Calculated properties

Sc4Pt2AgZn in R-3m, (11-20) surface, 9.3 Å film by DFT (r2SCAN) → mean NN distance 2.738 Å, film thickness measured between the outermost atomic centers 7.152 Å, shortest interatomic distance 2.621 Å
LaFeSi3 in I4mm, tetragonal, (100)-oriented surface, 8.3 Å thick film by HISS (remark: doubtful: the cells may be in different spin or electronic states, so their differences needn't come from the stated change) → workfunction 3.8 eV